First-principles data

| formula | space group | case | method | remark | substitution energy [eV] |
|---|---|---|---|---|---|
| TlSe-type InGaTe2 | I4/mcm | Se substituting for Ga, 1 in 8 | LAK | doubtful: it includes the strain energy of another functional's geometry | 2.82 |
| Rb2ZrF6 | P-3m1, No. 164 | O replacing F, 1 in 18 | SevenNet-0 (machine-learned potential) | - | 3.86 |
| SrSeO3 | Pnma, No. 62 | Fe replacing Se, 1 in 8 | WC | doubtful: it includes the strain energy of another functional's geometry | -0.27 |
| wurtz-stannite Cu2CdSiSe4 | - | C replacing Se (site 2 of 3), 1 in 16 | GAM | doubtful: it includes the strain energy of another functional's geometry | 3.90 |
| spinel CuCr2S4 | - | Al replacing Cu, 1 in 4 | DFT (PBEsol) | - | -1.51 |
| Cu3PSe4 | Pmn21, No. 31 | Pt replacing Cu (site 2 of 2), 1 in 12 | DFT (PBEsol) | - | 1.01 |
| Ti2Sn3Se10 | P-1, No. 2 | Bi replacing Se (site 2 of 5), 1 in 20 | HSE06+D3(BJ) | doubtful: it includes the strain energy of another functional's geometry | 1.02 |
| PtPd12In3 | P4/mmm | Hg substituting for In (site 1 of 2), 1 in 6 | r2SCAN+SOC | doubtful: it includes the strain energy of another functional's geometry | 1.23 |
| CsHF | C2/m, No. 12 | Ba replacing Cs, 1 in 8 | DFT (r2SCAN) | doubtful | -0.64 |
| La2BiO2 | I4/mmm | Ta substituting for Bi, 1 in 5 | vdW-DF3-opt1 | doubtful: it includes the strain energy of another functional's geometry | 5.62 |
| Mg5Ag5Zn2 | C2/m, No. 12 | Ga replacing Zn, 1 in 6 | DFT (r2SCAN) | - | -0.18 |
| Y4ZnGa3 | Pmm2 | Sn substituting for Ga (site 3 of 3), 1 in 12 | BEEF-vdW | doubtful: it includes the strain energy of another functional's geometry | -0.15 |
| Sr2Zn5Ge3 | Cmm2, No. 35 | Al replacing Zn (next to 1 Ge and 4 Zn), 1 in 15 | DFT (PBEsol) | doubtful | 0.01 |
| TaNb2CN2 | P-6m2, No. 187 | W replacing Nb (next to 3 C and 3 N), 1 in 16 | DFT (PBEsol) | - | 1.35 |
| Ba2Mg4In3Ga | C222, No. 21 | Sn replacing In (5-fold site), 1 in 9 | DFT (LDA) | doubtful: it includes the strain energy of another functional's geometry | -0.76 |
| Y4Rh3Pd | P4/mmm, No. 123 | Ni replacing Rh (site 3 of 3), 1 in 12 | DFT (PBEsol) | - | 0.96 |
| YSc2Al | P4mm, No. 99 | Pb replacing Al, 1 in 8 | PET-OMat-S (machine-learned potential) | - | 0.14 |
| Ni3ZnAl2 | P4/mmm, No. 123 | Pb replacing Al, 1 in 8 | GAM | - | 2.85 |
| D022 TaAl3 | - | Ni replacing Ta, 1 in 9 | PET-OMat-S (machine-learned potential) | - | 1.00 |
| TaMo6 | R-3, No. 148 | Nb replacing Ta, 1 in 5 | DFT (PBEsol) | - | 0.08 |
| Bi4As2S3 | P-3m1 | Te substituting for S (3-fold site), 1 in 12 | DFT (r2SCAN) | doubtful: it includes the strain energy of another functional's geometry | 0.15 |
| Ra2ZnTeO6 | Fm-3m, No. 225 | Sb replacing Zn, 1 in 4 | PET-MAD-S 1.6 (machine-learned potential) | - | 2.62 |
| Zn6SSe5 | Pmm2, No. 25 | As replacing Se (site 2 of 3), 1 in 10 | DFT (r2SCAN) | - | 2.18 |
| TaNi2Te3 | - | Co replacing Ni (9-fold site) in a sheet, 1 in 12 | hybrid DFT (HSE06) | - | 1.24 |